DFT results

| Formula | Symmetry | Case | Method | Result |
|---|---|---|---|---|
| cubic La3SnO | Pm-3m | - | Eliashberg theory (on r2SCAN's linear response, with PBEsol's spin-orbit correction) | r2SCAN electronic specific heat coefficient γ, including any spin-orbit correction 18.81 mJ/(mol K²); superconducting transition temperature from anisotropic Eliashberg theory in r2SCAN, including any correction for spin-orbit coupling 4.5 K; total EPC strength 0.78; superconducting critical temperature T_c from the isotropic Eliashberg equations 4.3 K; superconducting gap variation across the Fermi surface (r2SCAN, SOC-corrected where applicable) 28 %; clean-limit London penetration depth 56 nm |
| orthorhombic Ti4BN2 | Cmcm | spin-orbit: if heavy | r2SCAN with the coupling to phonons | r2SCAN electronic specific heat coefficient γ, including any spin-orbit correction 9.57 mJ/(mol K²) |
| Sc3Zr5N8 | R-3m | - | r2SCAN with the coupling to phonons | r2SCAN electronic specific heat coefficient γ, including any spin-orbit correction 16.34 mJ/(mol K²) |
| monoclinic Sc3CuGe3 | C2/m | - | r2SCAN with the coupling to phonons | r2SCAN electronic specific heat coefficient γ, including any spin-orbit correction 8.11 mJ/(mol K²) |